Simulation summary

According to r2SCAN, Mo5SiP2 (Immm) has a states at the Fermi level of 0.59 per eV per atom.

At the r2SCAN level, the titanium tin sulfide TiSnS$_{2}$ (No. 194) shows an interband ε2 (0.5 eV) of 12, an interband ε2 (0.75 eV) of 16, an interband ε2 (1 eV) of 17, an interband ε2 (1.25 eV) of 10, an interband ε2 (1.5 eV) of 14 and an interband ε2 (2 eV) of 14.

According to r2SCAN, LaP$_{6}$N$_{12}$H$_{4}$ (No. 39) has an electrons per atom (filled shells, N 2p) of 3.8, a band centre from the valence band top (filled shells, N 2p) of -7.03 eV, an electrons per atom (filled shells, H 1s) of 0.2 and a band centre from the valence band top (filled shells, H 1s) of -10.07 eV.

According to r2SCAN, BaCa2In6O12 (P-6) has an electrons per atom (filled shells, Ba 5p) of 5.9, a band centre from the valence band top (filled shells, Ba 5p) of -10.97 eV, an electrons per atom (filled shells, In 5s) of 0.6, a band centre from the valence band top (filled shells, In 5s) of -4.32 eV, an electrons per atom (filled shells, In 5p) of 0.8 and a band centre from the valence band top (filled shells, In 5p) of -2.53 eV.

According to r2SCAN, TlTi$_{2}$(PO$_{4}$)$_{3}$ (No. 167) has an energy of formation of -2.66 eV/atom.

At the r2SCAN level, the calcium copper selenide CaCu$_{3}$Se$_{3}$ (No. 148) shows a shear modulus of 22.5 GPa, a Young's modulus of 59.6 GPa, a Poisson ratio of 0.32, a density of 5.48 g/cm³, a hydrostatic bulk modulus of 55.7 GPa and a universal anisotropy index of 0.84.

At the r2SCAN level, Mg2Ni2Ga3 (C2/m) shows an interband ε2 (0.5 eV) of 55, an interband ε2 (0.75 eV) of 32, an interband ε2 (1 eV) of 24, an interband ε2 (1.25 eV) of 22, an interband ε2 (1.5 eV) of 23 and an interband ε2 (2 eV) of 21.

At the r2SCAN level, MgGeP (No. 166) shows a quadrupole coupling size (Ge) of 0.516 MHz, a highest NQR line (Ge) of 0.086 MHz, a field gradient Vzz (P) of 8.19 ×10²¹ V/m² and a field gradient's asymmetry (P) of 0.00.

At the r2SCAN level, Cs2RbKF4 (P2/m) shows a mean Bader basin volume (Cs) of 34.7 Å³, a mean Bader basin volume (Rb) of 26.2 Å³, a mean Bader basin volume (K) of 21.0 Å³ and a mean Bader basin volume (F) of 18.3 Å³.

At the r2SCAN level, Zr2TiAl (Fm-3m) shows a bulk modulus of 104 GPa.

According to r2SCAN, the Hf-Ir-Ga compound HfIrGa$_{2}$ (No. 63) has a unscreened plasma energy of free electrons of 4.41 eV, a least unscreened plasma energy over polarisations of 3.36 eV, a lowest plasmon of 18.71 eV, a plasmonic quality −ε1/ε2 at 633 nm of 0.05, a sunlight absorbed by an opaque piece of 45 % and a daylight through a 10 nm film of 26 %.

According to r2SCAN, Ni9Se8 (Fm-3m) has a net moment of 0.23 μB/atom.

According to r2SCAN+rVV10 shifted to the HSE06 gap, C$_{6}$H$_{12}$O$_{4}$ (No. 13) has a refractive index at 589 nm (at 38° from c) of 1.53, a refractive index at 589 nm (along b) of 1.59 and a refractive index at 589 nm (at 34° from a) of 1.62.

At the r2SCAN+U level, SrCr(PO4)2 (C2/m) shows a mean spins with what they induce (Cr) of 2 μB.

According to r2SCAN, the cobalt gallium germanide Co$_{3}$GaGe$_{2}$ (No. 191) has a shear modulus of 90.0 GPa, a Young's modulus of 224 GPa, a Poisson ratio of 0.24, a density of 7.90 g/cm³, a hydrostatic bulk modulus of 146 GPa and a universal anisotropy index of 0.13.

At the HSE06 level, the sodium calcium thulium bromide NaCaTmBr$_{6}$ (No. 163) (remark: 4f levels left out) shows a calculated least direct gap of 5.59 eV.

According to r2SCAN, the La-Ag-Sn compound LaAg$_{8}$Sn$_{3}$ (No. 156) has a nearest neighbours (Ag–Ag) of 2.77 Å, a nearest neighbours (Ag–Sn) of 3.14 Å and a nearest neighbours (La–Ag) of 3.30 Å.

At the r2SCAN+rVV10 level, ordered InSb$_{0.5}$P$_{0.5}$ (No. 8) shows a distance to the next valence band of 0.20 eV.

According to r2SCAN+rVV10, C$_{17}$H$_{15}$BrO (No. 2) has a mean Bader charge (C) of 0.03 e, a mean Bader charge (H) of 0.05 e, a mean Bader charge (O) of -1.19 e and a mean Bader charge (Br) of -0.11 e.

At the r2SCAN level, the Y-Sc-Ag compound Y$_{2}$ScAg$_{2}$ (No. 127) shows a plasma frequency of 2.52 eV, a rms Fermi velocity of 2.56 ×10⁵ m/s, a resistivity times mean free path of 21.3 ×10⁻¹⁶ Ω m², a lowest plasma frequency of 2.29 eV, a highest plasma frequency of 2.93 eV and a resistivity times mean free path along best axis of 16.7 ×10⁻¹⁶ Ω m².

According to r2SCAN shifted to the HSE06 gap, Ba2B5O9(OH) (P21/c) has an onset of direct absorption at 1 per μm of 7.01 eV, a calculated onset above band gap of 0.42 eV, an onset of direct absorption at 10 per μm of 7.95 eV, a direct absorption at 589 nm of 0.00 per μm and an efficiency of an ideal solar cell 0.5 μm thick by direct absorption of 0.0 %.

At the HSE06 level, PbZnCoF6 (P-31c) shows a sizes of the largest moments within atomic spheres (Co) of 2.66 μB.

At the r2SCAN+rVV10 level, the calcium lead iodide Ca$_{3}$PbI$_{8}$ (No. 166) shows a bulk modulus of 14 GPa.

At the r2SCAN level, the sodium palladium chromium selenide Na$_{3}$PdCr$_{2}$Se$_{6}$ (No. 12) shows a calculated least direct gap of 0.21 eV.

According to r2SCAN+rVV10, P$_{2}$Br$_{4}$ (No. 2) has an electron mass (at 16° from [1−1−1]) of 0.73 m_e, an electron mass (at 19° from [1−11]) of 1.2 m_e and an electron mass (at 12° from [110]) of 2.8 m_e.

At the r2SCAN+rVV10 level, Rb2ZnNp2S6 (C2/m) shows a hole mass (along b) of 14 m_e and a hole mass (along a) of 24 m_e.

According to r2SCAN+rVV10 shifted to the HSE06 gap, RaClF (No. 129) has an onset of direct absorption at 1 per μm of 7.21 eV, a calculated onset above band gap of 0.24 eV, an onset of direct absorption at 10 per μm of 7.79 eV, a direct absorption at 589 nm of 0.00 per μm and an efficiency of an ideal solar cell 0.5 μm thick by direct absorption of 0.0 %.

At the r2SCAN level, the Pt-Ag-Au compound Pt$_{2}$Ag$_{3}$Au$_{2}$ (No. 12) shows an electrons per atom (filled shells, Pt 5d) of 9.2, a band centre from the Fermi level (filled shells, Pt 5d) of -2.40 eV, an electrons per atom (filled shells, Ag 4d) of 9.8, a band centre from the Fermi level (filled shells, Ag 4d) of -4.50 eV, an electrons per atom (filled shells, Au 5d) of 9.8 and a band centre from the Fermi level (filled shells, Au 5d) of -4.25 eV.

At the r2SCAN+rVV10 shifted to the HSE06 gap level, the francium lithium gadolinium chloride Fr$_{2}$LiGdCl$_{6}$ (No. 225) shows a refractive index at long wavelengths of 1.70, an electronic permittivity of 2.90, a refractive index at 589 nm of 1.72, a Abbe number of 55, an onset of direct absorption at 1 per μm of 6.22 eV and a calculated onset above band gap of 0.07 eV.

At the r2SCAN+U level, the barium silver copper fluoride BaAg$_{4}$Cu$_{3}$F$_{12}$ (No. 204) shows an other spins edge below the valence band top of 0.06 eV and an other spins edge above the conduction band bottom of 0.33 eV.

According to r2SCAN shifted to the HSE06 gap, the yttrium niobium oxide Y$_{11}$Nb$_{3}$O$_{24}$ (No. 1) has an onset of direct absorption at 1 per μm of 4.88 eV, a calculated onset above band gap of 0.07 eV, an onset of direct absorption at 10 per μm of 5.32 eV, a direct absorption at 589 nm of 0.00 per μm and an efficiency of an ideal solar cell 0.5 μm thick by direct absorption of 0.0 %.

At the r2SCAN level, the Sc-Ag-Zn compound ScAgZn$_{4}$ (No. 191) shows a plasma frequency of 5.05 eV, a rms Fermi velocity of 6.03 ×10⁵ m/s, a resistivity times mean free path of 14.0 ×10⁻¹⁶ Ω m², a lowest plasma frequency of 4.73 eV, a highest plasma frequency of 5.63 eV and a resistivity times mean free path along best axis of 12.4 ×10⁻¹⁶ Ω m².